DFT results

Task: estimate the DFT (LDA) result for neutral Cu_Sc (next to 3 Cu, 4 Ni and 1 Pd) in Sc4PdNi2Cu (#166) (32-atom cell, from the pure elements) (remark: doubtful: it includes the strain energy of another functional's geometry).
Answer: ΔEf 1.63 eV

Q: What does DFT-r2SCAN give for the (11-20) surface of MgZn3S3Se (P3m1) (3.9 Å film)?
A: The E_surf is 0.42 J/m^2.

Task: estimate the DFT (LDA) result for CoPt3Ni2(100) surface (#12) (19.4 Å film) (remark: doubtful: it includes the strain energy of another functional's geometry).
Answer: E_surf 2.45 J/m^2

Task: estimate the DFT-r2SCAN result for a neutral V-on-Mg antisite (site 3 of 3) in Mg6VFeO8 (P4/mmm) (32-atom cell, from the pure elements) (remark: doubtful: the cells may differ in a second way, such as a distortion that only some of them made, so their differences needn't come from the stated change).
Answer: ΔEf 1.59 eV

Task: estimate the DFT-PBEsol result for BaCa2Br6(11-20) surface (#162) (7.4 Å film).
Answer: computed lowest direct bandgap 4.460 eV

Q: What does DFT-PBEsol give for K2MgGeS4 (#5) (remark: without LO-TO splitting)?
A: The ω_max(Γ) is 393 1/cm.

Q: What does MACE-MPA-0 (machine-learned potential) give for Mg4NiCu (#124) (remark: without LO-TO splitting)?
A: The ω_max(Γ) is 263 1/cm.

Task: estimate the DFT-HSE06 result for a (101) surface slab of Ru2PtAl3 (about 11 Å thick ({310} on the underlying cubic axes), with Cu for the outermost Al).
Answer: N(E) within ~0.2 eV of EF 0.391 states/eV per atom